Computed values

hafnium zirconium oxide HfZrO4 [Pc], yttrium–carbon complex (YHf–CO), polar orthorhombic phase, Hf and Zr in alternate (001) planes, charge +1, on the O site with 2 Zr at 2.04 to 2.16 Å and 1 Hf at 2.13 Å by r²SCAN (remark: such values missed their lab check) => O 1s initial-state CLS (binding-energy scale, perfect-crystal reference) of one atom at a distance of 2.3 Å from the defect centre 1.64 eV, O 1s initial-state CLS (binding-energy scale, perfect-crystal reference) of one atom at a distance of 2.4 Å from the defect centre 0.19 eV, O 1s initial-state CLS (binding-energy scale, perfect-crystal reference) of one atom at a distance of 2.5 Å from the defect centre -0.07 eV, O 1s initial-state CLS (binding-energy scale, perfect-crystal reference) of one atom at a distance of 2.6 Å from the defect centre 0.38 eV, initial-state ΔE_B(O 1s), defective minus perfect crystal, for a single atom 2.8 Å from the defect centre (lower signed value of 2 site types there) -0.10 eV, O 1s BE shift vs. defect-free bulk in the initial-state approximation (single atom 2.8 Å from the defect centre, higher-valued of 2 environments at this distance) 1.57 eV
cubic magnesium oxide MgO [Fm-3m], gold at the magnesium position (AuMg), charge +3 by r²SCAN (remark: such values missed their lab check) => initial-state O 1s core-level binding-energy shift relative to the perfect crystal, averaged over 6 atoms 2.0 Å from the defect center 3.28 eV
rutile GeO2 [P42/mnm], silicon–fluorine complex (SiGe–FO), charge +1 by r²SCAN (remark: such values missed their lab check) => initial-state O 1s core-level binding-energy shift relative to the perfect crystal, averaged over 4 atoms 1.9 Å from the defect center 0.34 eV, O 1s initial-state CLS (binding-energy scale, perfect-crystal reference) of one atom at a distance of 2.7 Å from the defect centre 0.55 eV, initial-state Ge 2p core-level binding-energy shift relative to the perfect crystal, averaged over 2 atoms 2.8 Å from the defect center 0.69 eV, initial-state Ge 2p core-level binding-energy shift relative to the perfect crystal, averaged over 2 atoms 2.9 Å from the defect center 0.38 eV, initial-state O 1s core-level binding-energy shift relative to the perfect crystal, averaged over 2 atoms 3.1 Å from the defect center 0.43 eV, initial-state O 1s core-level binding-energy shift relative to the perfect crystal, averaged over 4 atoms 3.3 Å from the defect center 0.42 eV
β-Ga2O3 [C2/m], gallium–sulfur complex (Ga_i–S_O), charge +3, on the Ga site with 4 O at 1.84 to 1.87 Å and the O site with 3 Ga at 1.84 to 1.94 Å by r²SCAN (remark: such values missed their lab check) => O 1s initial-state CLS (binding-energy scale, perfect-crystal reference) of one atom at a distance of 1.5 Å from the defect centre 0.72 eV, initial-state ΔE_B(O 1s), defective minus perfect crystal, for a single atom 2.0 Å from the defect centre (lower signed value of 2 site types there) 1.00 eV, O 1s BE shift vs. defect-free bulk in the initial-state approximation (single atom 2.0 Å from the defect centre, higher-valued of 2 environments at this distance) 1.70 eV, initial-state ΔE_B(O 1s), defective minus perfect crystal, for a single atom 2.1 Å from the defect centre (lower signed value of 2 site types there) 0.68 eV, O 1s BE shift vs. defect-free bulk in the initial-state approximation (single atom 2.1 Å from the defect centre, higher-valued of 2 environments at this distance) 1.31 eV, O 1s initial-state CLS (binding-energy scale, perfect-crystal reference) of one atom at a distance of 2.5 Å from the defect centre 1.32 eV
corundum (Al2O3), copper–carbon complex (Cu_i–C_O), charge -1 by r²SCAN (remark: such values missed their lab check) => O 1s initial-state CLS (binding-energy scale, perfect-crystal reference) of one atom at a distance of 3.6 Å from the defect centre -0.59 eV
monoclinic HfO2 [P21/c], Tc on Hf's site, charge +3 by r²SCAN (remark: such values missed their lab check) => initial-state ΔE_B(O 1s), defective minus perfect crystal, for a single atom 1.8 Å from the defect centre (lower signed value of 2 site types there) 2.60 eV, O 1s BE shift vs. defect-free bulk in the initial-state approximation (single atom 1.8 Å from the defect centre, higher-valued of 2 environments at this distance) 2.94 eV, initial-state ΔE_B(O 1s), defective minus perfect crystal, for a single atom 1.9 Å from the defect centre (lower signed value of 2 site types there) 1.95 eV, O 1s BE shift vs. defect-free bulk in the initial-state approximation (single atom 1.9 Å from the defect centre, higher-valued of 2 environments at this distance) 2.20 eV, O 1s initial-state CLS (binding-energy scale, perfect-crystal reference) of one atom at a distance of 2.0 Å from the defect centre 1.64 eV, O 1s initial-state CLS (binding-energy scale, perfect-crystal reference) of one atom at a distance of 2.2 Å from the defect centre 1.17 eV
tetragonal O4 Si1 Zr1 [I41/amd], vacancy–fluorine complex (VSi–FO), charge -3 by r²SCAN (remark: such values missed their lab check) => O 1s initial-state CLS (binding-energy scale, perfect-crystal reference) of one atom at a distance of 2.0 Å from the defect centre -2.18 eV, initial-state O 1s core-level binding-energy shift relative to the perfect crystal, averaged over 2 atoms 2.3 Å from the defect center -2.40 eV, initial-state O 1s core-level binding-energy shift relative to the perfect crystal, averaged over 2 atoms 3.0 Å from the defect center -0.78 eV, initial-state O 1s core-level binding-energy shift relative to the perfect crystal, averaged over 2 atoms 3.1 Å from the defect center -0.67 eV, O 1s initial-state CLS (binding-energy scale, perfect-crystal reference) of one atom at a distance of 3.2 Å from the defect centre -0.93 eV, Si 2p initial-state CLS (binding-energy scale, perfect-crystal reference) of one atom at a distance of 3.4 Å from the defect centre -0.70 eV
monoclinic ZrO2 [P21/c], yttrium–carbon complex (YZr–CO), charge -1, on the O site with 4 Zr at 2.15 to 2.27 Å by r²SCAN (remark: such values missed their lab check) => O 1s BE shift vs. defect-free bulk in the initial-state approximation (single atom 3.1 Å from the defect centre, higher-valued of 2 environments at this distance) -0.23 eV, initial-state ΔE_B(O 1s), defective minus perfect crystal, for a single atom 3.4 Å from the defect centre (lower signed value of 2 site types there) -0.29 eV, O 1s BE shift vs. defect-free bulk in the initial-state approximation (single atom 3.4 Å from the defect centre, higher-valued of 2 environments at this distance) -0.22 eV, O 1s initial-state CLS (binding-energy scale, perfect-crystal reference) of one atom at a distance of 3.5 Å from the defect centre -0.40 eV, O 1s initial-state CLS (binding-energy scale, perfect-crystal reference) of one atom at a distance of 3.6 Å from the defect centre -0.38 eV
cubic In2O3, zirconium–gallium complex (ZrIn–GaIn), charge +1, on the In site with 6 O at 2.18 Å and the In site with 6 O at 2.13 to 2.23 Å by r²SCAN (remark: such values missed their lab check) => O 1s initial-state CLS (binding-energy scale, perfect-crystal reference) of one atom at a distance of 3.9 Å from the defect centre 0.36 eV
hafnon (HfSiO4), hydrogen–vacancy complex (H_i–Vac_Hf), charge -1 by r²SCAN (remark: such values missed their lab check) => O 1s initial-state CLS (binding-energy scale, perfect-crystal reference) of one atom at a distance of 1.5 Å from the defect centre 0.65 eV, O 1s initial-state CLS (binding-energy scale, perfect-crystal reference) of one atom at a distance of 2.1 Å from the defect centre -1.60 eV, O 1s initial-state CLS (binding-energy scale, perfect-crystal reference) of one atom at a distance of 2.2 Å from the defect centre -1.34 eV, initial-state ΔE_B(O 1s), defective minus perfect crystal, for a single atom 2.4 Å from the defect centre (lower signed value of 2 site types there) -1.07 eV, O 1s BE shift vs. defect-free bulk in the initial-state approximation (single atom 2.4 Å from the defect centre, higher-valued of 2 environments at this distance) 1.87 eV, O 1s initial-state CLS (binding-energy scale, perfect-crystal reference) of one atom at a distance of 2.5 Å from the defect centre -1.09 eV
cubic Y2O3, nitrogen–aluminum complex (NO–AlY), charge +3, on the Y site with 6 O at 2.25 to 2.33 Å by r²SCAN (remark: such values missed their lab check) => O 1s initial-state CLS (binding-energy scale, perfect-crystal reference) of one atom at a distance of 2.0 Å from the defect centre 2.97 eV, O 1s initial-state CLS (binding-energy scale, perfect-crystal reference) of one atom at a distance of 2.1 Å from the defect centre 2.78 eV, O 1s initial-state CLS (binding-energy scale, perfect-crystal reference) of one atom at a distance of 2.3 Å from the defect centre 1.29 eV, O 1s initial-state CLS (binding-energy scale, perfect-crystal reference) of one atom at a distance of 2.6 Å from the defect centre 1.21 eV, O 1s initial-state CLS (binding-energy scale, perfect-crystal reference) of one atom at a distance of 3.0 Å from the defect centre 1.28 eV, O 1s initial-state CLS (binding-energy scale, perfect-crystal reference) of one atom at a distance of 3.6 Å from the defect centre 1.00 eV
α-quartz SiO2, lithium–aluminum complex (Li_i–Al_Si), charge 0 by r²SCAN (remark: such values missed their lab check) => initial-state O 1s core-level binding-energy shift relative to the perfect crystal, averaged over 2 atoms 1.3 Å from the defect center -0.64 eV, O 1s initial-state CLS (binding-energy scale, perfect-crystal reference) of one atom at a distance of 2.6 Å from the defect centre -1.23 eV, O 1s initial-state CLS (binding-energy scale, perfect-crystal reference) of one atom at a distance of 2.7 Å from the defect centre -1.24 eV, initial-state Si 2p core-level binding-energy shift relative to the perfect crystal, averaged over 2 atoms 2.7 Å from the defect center -0.27 eV, initial-state O 1s core-level binding-energy shift relative to the perfect crystal, averaged over 2 atoms 3.1 Å from the defect center 0.78 eV, initial-state O 1s core-level binding-energy shift relative to the perfect crystal, averaged over 2 atoms 3.5 Å from the defect center 0.00 eV
hexagonal La2O3 [P-3m1], oxygen–germanium complex (O_i–Ge_La), charge -1, on the O site with 4 La at 2.37 to 2.45 Å by r²SCAN (remark: such values missed their lab check) => initial-state O 1s core-level binding-energy shift relative to the perfect crystal, averaged over 3 atoms 1.8 Å from the defect center 0.67 eV, O 1s initial-state CLS (binding-energy scale, perfect-crystal reference) of one atom at a distance of 2.3 Å from the defect centre -0.31 eV, O 1s initial-state CLS (binding-energy scale, perfect-crystal reference) of one atom at a distance of 2.7 Å from the defect centre -0.14 eV, initial-state O 1s core-level binding-energy shift relative to the perfect crystal, averaged over 2 atoms 3.8 Å from the defect center -0.44 eV, O 1s initial-state CLS (binding-energy scale, perfect-crystal reference) of one atom at a distance of 5.1 Å from the defect centre -0.43 eV